Task: estimate the DD-r²SCAN result for As on Ga's site next to Zn on Ga's site in zinc-blende GaAs (F-43m) (in its lowest form at each charge).
Answer: relaxation volume in charge state +1 with the Fermi level at the valence band maximum 3.7 Å3, defect relaxation volume in charge state +1 at E_F = E_CBM 22.0 Å3, biaxial strain coefficient of the defect formation energy ((001) plane, tensile positive), lowest value over all orientations, charge state +1, Fermi energy at the valence-band edge -21 meV/%, biaxial strain coefficient of the defect formation energy ((001) plane, tensile positive), highest value over all orientations, charge state +1, Fermi energy at the valence-band edge -19 meV/%, strain derivative of the defect formation energy for uniaxial stress along [110] (tensile strain positive), charge state +1, E_F at the VBM, minimum over defect orientations -10 meV/% and max. dE_f/dε over orientations (uniaxial stress ∥ [110], tensile ε > 0, q = +1, E_F = E_VBM) -9 meV/%

Task: estimate the DD-r²SCAN result for F on O's site next to Y on Hf's site in HfO2 (Pca21) (in its lowest form at each charge) (remark: not checked against measurements).
Answer: relaxation volume in charge state +1 with the Fermi level at the valence band maximum 7.3 Å3 and defect relaxation volume in charge state +1 at E_F = E_CBM 9.1 Å3

Task: estimate the HSE06 result for B-site Si paired with B-site Be in zinc-blende boron nitride (in its lowest form at each charge) (remark: not checked against measurements).
Answer: relaxation volume ΔV_rel of the 0 charge state 9.0 Å3, lowest (most negative or least positive) strain derivative of the formation energy among defect orientations, (001) biaxial tension, q = 0 -363 meV/%, (dE_f/dε_∥)_max over orientations, (001) biaxial strain, tension positive, q = 0 -338 meV/%, strain derivative of the defect formation energy for uniaxial stress along [110] (tensile strain positive), charge state 0, minimum over defect orientations -190 meV/% and highest slope of formation energy vs. tensile strain among defect orientations, uniaxial stress along [110], charge 0 -162 meV/%

Q: What does r2SCAN give for the Ar interstitial in purple plague (AuAl2) (#225) (another low site, Ar takes a site of Al and pushes that atom out, Ar next to 4 Au and 7 Al, host Al displaced off the lattice sites, 0.39 Å from the nearest ideal Al site) (remark: rough, from a coarse k-mesh)?
A: The trace of the relaxation volume tensor is 22.7 Å3.

Task: estimate the r2SCAN result for the Hf interstitial in anatase titanium dioxide (in the lowest form on its migration path) (remark: not checked against measurements).
Answer: relaxation volume in charge state +4 with the Fermi level at the valence band maximum 25.6 Å3 and defect relaxation volume in charge state +4 at E_F = E_CBM 23.4 Å3

Q: What does DD-r²SCAN give for a Si-site vacancy in sinoite (disilicon dinitride oxide) (in its lowest form at each charge) (remark: a doubtful state; not checked against measurements)?
A: The relaxation volume in charge state +1 with the Fermi level at the valence band maximum is -11.5 Å3 and the defect relaxation volume in charge state +1 at E_F = E_CBM is -1.3 Å3.

Task: estimate the r2SCAN result for Y-site Hf paired with Y-site Ge in cubic yttrium oxide (in its lowest form at each charge) (remark: not checked against measurements).
Answer: relaxation volume in charge state -1 with the Fermi level at the valence band maximum 0.1 Å3 and defect relaxation volume in charge state -1 at E_F = E_CBM -4.3 Å3

Task: estimate the HSE06 result for O-site Cl paired with Al-site C in corundum (alumina) (in its lowest form at each charge) (remark: not checked against measurements).
Answer: relaxation volume in charge state +2 with the Fermi level at the valence band maximum 14.8 Å3, defect relaxation volume in charge state +2 at E_F = E_CBM 31.2 Å3, biaxial strain coefficient of the formation energy ((001) plane, tensile strain positive) in charge state +2, Fermi energy at the valence-band maximum 8 meV/%, strain derivative of the defect formation energy for uniaxial stress along [100] (tensile strain positive), charge state +2, E_F at the VBM, minimum over defect orientations -34 meV/% and max. dE_f/dε over orientations (uniaxial stress ∥ [100], tensile ε > 0, q = +2, E_F = E_VBM) 69 meV/%

Q: What does r2SCAN give for Al-site Mg paired with Al-site Be in wurtzite aluminum nitride (in its lowest form at each charge) (remark: not checked against measurements)?
A: The relaxation volume ΔV_rel of the 0 charge state is 3.4 Å3, the strain derivative of the formation energy in charge state 0 under tensile biaxial strain in the (001) plane is -38 meV/%, the strain derivative of the defect formation energy for uniaxial stress along [100] (tensile strain positive), charge state 0, minimum over defect orientations is -34 meV/% and the highest slope of formation energy vs. tensile strain among defect orientations, uniaxial stress along [100], charge 0 is 6 meV/%.

Q: What does r2SCAN give for Sb on Ga's site in CuAu-I ordered InGaAs2 (P-4m2) (an ordered alloy, in its lowest form at each charge) (remark: not checked against measurements)?
A: The relaxation volume in charge state +1 with the Fermi level at the valence band maximum is 20.7 Å3, the defect relaxation volume in charge state +1 at E_F = E_CBM is 36.1 Å3, the biaxial strain coefficient of the formation energy ((001) plane, tensile strain positive) in charge state +1, Fermi energy at the valence-band maximum is -130 meV/% and the strain derivative of the defect formation energy, dE_f/dε, for uniaxial tensile stress along [100] (tetragonal cell axes), q = +1, E_F at the VBM is -64 meV/%.

Task: estimate the r2SCAN result for La-site Y paired with La-site Si in hexagonal lanthanum oxide (in its lowest form at each charge) (remark: not checked against measurements).
Answer: relaxation volume in charge state +1 with the Fermi level at the valence band maximum -7.7 Å3, defect relaxation volume in charge state +1 at E_F = E_CBM -7.4 Å3, biaxial strain coefficient of the formation energy ((001) plane, tensile strain positive) in charge state +1, Fermi energy at the valence-band maximum 398 meV/% and first derivative of the defect formation energy with respect to tensile strain, [100] uniaxial stress, q = +1, Fermi level pinned at the top of the valence band 76 meV/%

Q: What does DD-r²SCAN give for Ge-site Y paired with Ge-site Al in α-quartz germanium dioxide (in its lowest form at each charge) (remark: not checked against measurements)?
A: The relaxation volume ΔV_rel of the 0 charge state is 16.1 Å3, the strain derivative of the formation energy in charge state 0 under tensile biaxial strain in the (001) plane is -125 meV/%, the strain derivative of the defect formation energy for uniaxial stress along [100] (tensile strain positive), charge state 0, minimum over defect orientations is -111 meV/% and the highest slope of formation energy vs. tensile strain among defect orientations, uniaxial stress along [100], charge 0 is 19 meV/%.

Task: estimate the r2SCAN result for F on O's site next to La on Hf's site in HfSiO4 (I41/amd) (in its lowest form at each charge) (remark: not checked against measurements).
Answer: relaxation volume ΔV_rel of the 0 charge state 17.5 Å3, strain derivative of the formation energy in charge state 0 under tensile biaxial strain in the (001) plane -326 meV/%, strain derivative of the defect formation energy for uniaxial stress along [100] (tensile strain positive), charge state 0, minimum over defect orientations -168 meV/% and highest slope of formation energy vs. tensile strain among defect orientations, uniaxial stress along [100], charge 0 -142 meV/%

Task: estimate the HSE06 result for Zr-site La paired with O-site F in zircon-type ZrSiO4 (in its lowest form at each charge) (remark: not checked against measurements).
Answer: relaxation volume ΔV_rel of the 0 charge state 17.1 Å3, strain derivative of the formation energy in charge state 0 under tensile biaxial strain in the (001) plane -288 meV/%, strain derivative of the defect formation energy for uniaxial stress along [100] (tensile strain positive), charge state 0, minimum over defect orientations -150 meV/% and highest slope of formation energy vs. tensile strain among defect orientations, uniaxial stress along [100], charge 0 -125 meV/%

Q: What does DD-r²SCAN give for the H interstitial paired with substitutional Pd in diamond cubic silicon (in its lowest form at each charge)?
A: The relaxation volume in charge state +1 with the Fermi level at the valence band maximum is 1.1 Å3, the defect relaxation volume in charge state +1 at E_F = E_CBM is -1.6 Å3, the biaxial strain coefficient of the defect formation energy ((001) plane, tensile positive), lowest value over all orientations, charge state +1, Fermi energy at the valence-band edge is -102 meV/%, the biaxial strain coefficient of the defect formation energy ((001) plane, tensile positive), highest value over all orientations, charge state +1, Fermi energy at the valence-band edge is 38 meV/%, the strain derivative of the defect formation energy for uniaxial stress along [110] (tensile strain positive), charge state +1, E_F at the VBM, minimum over defect orientations is -135 meV/% and the max. dE_f/dε over orientations (uniaxial stress ∥ [110], tensile ε > 0, q = +1, E_F = E_VBM) is 40 meV/%.

Q: What does r2SCAN give for Sc on Si's site next to interstitial H in 4H-SiC (P63mc) (in its lowest form at each charge) (remark: not checked against measurements)?
A: The relaxation volume in charge state -2 with the Fermi level at the valence band maximum is 12.5 Å3, the defect relaxation volume in charge state -2 at E_F = E_CBM is 11.8 Å3, the biaxial strain coefficient of the formation energy ((001) plane, tensile strain positive) in charge state -2, Fermi energy at the valence-band maximum is -294 meV/%, the strain derivative of the defect formation energy for uniaxial stress along [100] (tensile strain positive), charge state -2, E_F at the VBM, minimum over defect orientations is -120 meV/% and the max. dE_f/dε over orientations (uniaxial stress ∥ [100], tensile ε > 0, q = -2, E_F = E_VBM) is -113 meV/%.

Task: estimate the r2SCAN result for a Sc-site vacancy paired with Sc-site Zn in cubic scandium oxide (#206) (in the lowest form on its migration path) (remark: the pair may not be bound; a rival form or path lies close; an unsure charge correction; not checked against measurements).
Answer: relaxation volume in charge state -4 with the Fermi level at the valence band maximum 11.7 Å3 and defect relaxation volume in charge state -4 at E_F = E_CBM 6.4 Å3

Q: What does PBEsol give for Nb on Fe's site in bcc Fe (Im-3m) (remark: the same calculation in RPBE missed its lab check)?
A: The trace of the relaxation volume tensor is 7.3 Å3, the dE_f/dε for biaxial strain in the (110) plane, tension positive is -127 meV/% and the formation energy change per unit tensile strain under [100] uniaxial stress is -31 meV/%.

Q: What does r2SCAN give for substitutional Bi paired with substitutional B in germanium-I (in its lowest form at each charge)?
A: The relaxation volume ΔV_rel of the 0 charge state is -5.3 Å3, the strain derivative of the formation energy in charge state 0 under tensile biaxial strain in the (001) plane is 31 meV/%, the strain derivative of the defect formation energy for uniaxial stress along [110] (tensile strain positive), charge state 0, minimum over defect orientations is 8 meV/% and the highest slope of formation energy vs. tensile strain among defect orientations, uniaxial stress along [110], charge 0 is 22 meV/%.

Q: What does DD-r²SCAN give for Sb-site S in cubic gallium antimonide (in its lowest form at each charge) (remark: not checked against measurements)?
A: The relaxation volume in charge state +1 with the Fermi level at the valence band maximum is -11.9 Å3, the defect relaxation volume in charge state +1 at E_F = E_CBM is 11.4 Å3, the biaxial strain coefficient of the formation energy ((001) plane, tensile strain positive) in charge state +1, Fermi energy at the valence-band maximum is 47 meV/% and the first derivative of the defect formation energy with respect to tensile strain, [110] uniaxial stress, q = +1, Fermi level pinned at the top of the valence band is 23 meV/%.

Q: What does DD-r²SCAN give for O-site Cl paired with Zr-site Ca in monoclinic zirconia (#14) (in its lowest form at each charge) (remark: not checked against measurements)?
A: The relaxation volume in charge state -1 with the Fermi level at the valence band maximum is 9.6 Å3, the defect relaxation volume in charge state -1 at E_F = E_CBM is 9.3 Å3, the biaxial strain coefficient of the formation energy ((001) plane, tensile strain positive) in charge state -1, Fermi energy at the valence-band maximum is -415 meV/% and the first derivative of the defect formation energy with respect to tensile strain, [100] uniaxial stress, q = -1, Fermi level pinned at the top of the valence band is -85 meV/%.

Q: What does HSE06 give for a vacancy of S next to a vacancy of Zn in zinc-blende ZnS (F-43m) (in its lowest form at each charge) (remark: not checked against measurements)?
A: The relaxation volume in charge state -2 with the Fermi level at the valence band maximum is -28.5 Å3, the defect relaxation volume in charge state -2 at E_F = E_CBM is -48.8 Å3, the biaxial strain coefficient of the formation energy ((001) plane, tensile strain positive) in charge state -2, Fermi energy at the valence-band maximum is 110 meV/%, the strain derivative of the defect formation energy for uniaxial stress along [110] (tensile strain positive), charge state -2, E_F at the VBM, minimum over defect orientations is 34 meV/% and the max. dE_f/dε over orientations (uniaxial stress ∥ [110], tensile ε > 0, q = -2, E_F = E_VBM) is 78 meV/%.

Q: What does r2SCAN give for an Al-site vacancy paired with the C interstitial in zirconium trialuminide (Al3Zr) (#139) (vacancy on the 4c Al site, D023 structure)?
A: The point-defect relaxation volume from a 200-site supercell calculation is 4.8 Å3, the nearest defect atom–Al distance is 1.97 angstrom, the separation between the C defect and the vacancy center is 2.00 angstrom and the Bader net charge of the carbon atom forming the defect is -2.83 e.

Q: What does HSE06 give for In-site Zn paired with In-site Zn in bixbyite indium oxide (#206) (in its lowest form at each charge) (remark: not checked against measurements)?
A: The relaxation volume ΔV_rel of the 0 charge state is -5.8 Å3, the lowest (most negative or least positive) strain derivative of the formation energy among defect orientations, (001) biaxial tension, q = 0 is 15 meV/%, the (dE_f/dε_∥)_max over orientations, (001) biaxial strain, tension positive, q = 0 is 158 meV/%, the strain derivative of the defect formation energy for uniaxial stress along [110] (tensile strain positive), charge state 0, minimum over defect orientations is -14 meV/% and the highest slope of formation energy vs. tensile strain among defect orientations, uniaxial stress along [110], charge 0 is 90 meV/%.

Q: What does r2SCAN give for O on As's site next to a vacancy of Al in zinc-blende AlAs (F-43m) (in its lowest form at each charge) (remark: not checked against measurements)?
A: The relaxation volume in charge state -2 with the Fermi level at the valence band maximum is -33.3 Å3, the defect relaxation volume in charge state -2 at E_F = E_CBM is -27.0 Å3, the biaxial strain coefficient of the formation energy ((001) plane, tensile strain positive) in charge state -2, Fermi energy at the valence-band maximum is 165 meV/%, the strain derivative of the defect formation energy for uniaxial stress along [110] (tensile strain positive), charge state -2, E_F at the VBM, minimum over defect orientations is 52 meV/% and the max. dE_f/dε over orientations (uniaxial stress ∥ [110], tensile ε > 0, q = -2, E_F = E_VBM) is 111 meV/%.

Q: What does DD-r²SCAN give for a N interstitial paired with Ga-site Sn in hexagonal gallium nitride (in its lowest form at each charge) (remark: not checked against measurements)?
A: The relaxation volume ΔV_rel of the 0 charge state is 15.8 Å3, the strain derivative of the formation energy in charge state 0 under tensile biaxial strain in the (001) plane is -411 meV/%, the strain derivative of the defect formation energy for uniaxial stress along [100] (tensile strain positive), charge state 0, minimum over defect orientations is -142 meV/% and the highest slope of formation energy vs. tensile strain among defect orientations, uniaxial stress along [100], charge 0 is -132 meV/%.

Task: estimate the DD-r²SCAN result for an O-site vacancy paired with Zn-site Ag in B4 zinc oxide (in its lowest form at each charge) (remark: not checked against measurements).
Answer: relaxation volume in charge state +2 with the Fermi level at the valence band maximum 16.8 Å3, defect relaxation volume in charge state +2 at E_F = E_CBM 21.8 Å3, biaxial strain coefficient of the formation energy ((001) plane, tensile strain positive) in charge state +2, Fermi energy at the valence-band maximum -273 meV/%, strain derivative of the defect formation energy for uniaxial stress along [100] (tensile strain positive), charge state +2, E_F at the VBM, minimum over defect orientations -112 meV/% and max. dE_f/dε over orientations (uniaxial stress ∥ [100], tensile ε > 0, q = +2, E_F = E_VBM) -56 meV/%

Task: estimate the DD-r²SCAN result for the Na interstitial paired with Si-site C in quartz (silica) (#154) (in its lowest form at each charge) (remark: the pair may not be bound; not checked against measurements).
Answer: relaxation volume in charge state +2 with the Fermi level at the valence band maximum -3.8 Å3 and defect relaxation volume in charge state +2 at E_F = E_CBM 37.5 Å3

Q: What does r2SCAN give for interstitial I in Ni3Al (Pm-3m) (another low site, I takes a site of Al and pushes that atom out, I next to 11 Ni, one Al atom moved from its own site to a site of Ni, host Ni displaced off the lattice sites, 0.32 Å from the nearest ideal Al site) (remark: run without spin, though r2SCAN would give the crystal moments; rough, from a coarse k-mesh)?
A: The trace of the relaxation volume tensor is 31.5 Å3.

Q: What does r2SCAN give for He hopping between interstitial positions in dititanium nitride (Ti2N) (#136) (at the highest saddle for diffusion in three dimensions, He next to 4 Ti and 3 N) (remark: rough, from a coarse k-mesh)?
A: The trace of the relaxation volume tensor is 4.7 Å3.

Q: What does DD-r²SCAN give for Fe on Ga's site next to Ge on Ga's site in beta-Ga2O3 (C2/m) (in its lowest form at each charge) (remark: not checked against measurements)?
A: The relaxation volume ΔV_rel of the 0 charge state is 3.9 Å3.

Q: What does r2SCAN give for In-site Pd in cubic indium phosphide (#216) (in its lowest form at each charge) (remark: the spin is unsure)?
A: The relaxation volume in charge state -1 with the Fermi level at the valence band maximum is -12.9 Å3, the defect relaxation volume in charge state -1 at E_F = E_CBM is -26.6 Å3, the biaxial strain coefficient of the defect formation energy ((001) plane, tensile positive), lowest value over all orientations, charge state -1, Fermi energy at the valence-band edge is 14 meV/%, the biaxial strain coefficient of the defect formation energy ((001) plane, tensile positive), highest value over all orientations, charge state -1, Fermi energy at the valence-band edge is 68 meV/%, the strain derivative of the defect formation energy for uniaxial stress along [110] (tensile strain positive), charge state -1, E_F at the VBM, minimum over defect orientations is -26 meV/% and the max. dE_f/dε over orientations (uniaxial stress ∥ [110], tensile ε > 0, q = -1, E_F = E_VBM) is 40 meV/%.